Simulation summary

Compound, Space group, Functional, DOS within ~0.2 eV of EF [states/eV per atom]
corundum-type Ti₂O₃, R3̄c, MVS, 0.477